{"compound": "reaction Ru(CH2CHCHCH2)(PhEt)* + O* → Ru(cyclo[C(CHCH3)CHCHCHCHCH])(CH2CHCHCH2)* + OH* on Ru(0001) precovered with 7.5 O per nm²", "system": "1.59 nm² cell, PhEt: ethylbenzene", "method": "RPBE//rev-vdW-DF2", "remark": "an adsorbate's ring lies on the surface, and has nearly left its metal; an adsorbed state may be short-lived; the barrier may be far too high, as the path may not begin at the reactant's lowest pose; the barrier may be too low, as DFT didn't follow the whole path", "barrier height from the separately adsorbed reactants [eV]": 1.56}
{"compound": "reaction MoH2Cp2* + H* → MoHCp2* + H2* on Mo(111)", "method": "r2SCAN+rVV10//rev-vdW-DF2", "remark": "the same calculation in rev-vdW-DF2 missed its lab check; an adsorbate's ring lies on the surface, and has nearly left its metal; the barrier may be far too high, as the path may not begin at the reactant's lowest pose", "barrier height from the separately adsorbed reactants [eV]": 3.16}
{"compound": "AlCl(ad) + H(ad) → Al(ad) + HCl(ad) on Al/Ru-terminated RuAl(110)", "method": "r2SCAN+rVV10//rev-vdW-DF2", "remark": "the same calculation in rev-vdW-DF2 missed its lab check; the path's real top is probably higher; only an estimate, as no saddle converged; the slab's lower magnetic state isn't used", "barrier height from the separately adsorbed reactants [eV]": 2.64}
{"compound": "the reaction hfac* + N2H4* → Hhfac* + NH2NH* on Ir(100)", "system": "Hhfac: hexafluoroacetylacetone (enol), hfac: hexafluoroacetylacetonate", "method": "rev-vdW-DF2", "remark": "this method missed its lab check", "barrier height from the separately adsorbed reactants [eV]": 0.35}
{"compound": "Ni(tmeda)Cl2(ads) + AlH(CH3)2(ads) → Ni(tmeda)Cl(ads) + AlH(CH3)2Cl(ads) on NiAl(100) with Al termination", "system": "tmeda: tetramethylethylenediamine", "method": "rev-vdW-DF2", "remark": "this method missed its lab check; the barrier may be far too high, as the path may not begin at the reactant's lowest pose; only an estimate, as no saddle converged", "barrier height from the separately adsorbed reactants [eV]": 0.31}
{"compound": "reaction Rh(cod)(Cp)* + H* → Rh(cod)* + CpH* on Rh(111) precovered with 10.2 H per nm²", "system": "1.57 nm² cell, cod: 1,5-cyclooctadiene", "method": "r2SCAN+rVV10//rev-vdW-DF2", "remark": "the same calculation in rev-vdW-DF2 missed its lab check on clean surfaces' barriers; a lower path may have been missed; only an estimate, as no saddle converged; the slab's lower magnetic state isn't used", "barrier height from the separately adsorbed reactants [eV]": 0.97}
{"compound": "surface reaction AlH3F* + ZrF3* → ZrHF3* + AlH2F* on Al-terminated D0_23-ZrAl3(110)", "method": "RPBE//rev-vdW-DF2", "barrier height from the separately adsorbed reactants [eV]": 0.17}
{"compound": "surface reaction Al(CH3CH(CH2)CH3)2(ads) + NiCl2(ads) → Al(CH3CH(CH2)CH3)2Cl(ads) + NiCl(ads) on Al-terminated Ni2Al3(10-11)", "method": "r2SCAN+rVV10//rev-vdW-DF2", "remark": "the same calculation in rev-vdW-DF2 missed its lab check; a lower path, on which other bonds change too, may exist", "barrier height from the separately adsorbed reactants [eV]": 1.12}
{"compound": "the reaction cyclo[C(O)CH2CH2CHCHCH2CH2CH]* + O* → cyclo[C(O)CH2CH2CCHCH2CH2CH]* + OH* on Pt(111)", "method": "rev-vdW-DF2", "remark": "this method missed its lab check", "barrier height from the separately adsorbed reactants [eV]": 1.10}
{"compound": "ZrF4* + SiH3* → ZrF3* + SiH3F* over Si-terminated ZrSi2(021), with the axes ordered c < a < b", "method": "optB88-vdW//rev-vdW-DF2", "remark": "the same calculation in rev-vdW-DF2 missed its lab check; the saddle is only one stage's, and another may be higher; DFT didn't follow the whole path", "barrier height from the separately adsorbed reactants [eV]": 1.40}
{"compound": "reaction Hf(N(CH3)2)2* + H* → Hf(N(CH3)2)* + HN(CH3)2* on Hf/N-terminated HfN(100)", "method": "rev-vdW-DF2", "remark": "this method missed its lab check; the saddle is only one stage's, and another may be higher; a much lower path may exist; DFT didn't follow the whole path", "barrier height from the separately adsorbed reactants [eV]": 2.44}
{"compound": "MoO2Br2* + SiCl3* → MoO2Br* + SiBrCl3* step on the (110) surface of Mo5Si3 with Si termination", "method": "RPBE//rev-vdW-DF2", "remark": "only an estimate, as no saddle converged", "barrier height from the separately adsorbed reactants [eV]": 1.68}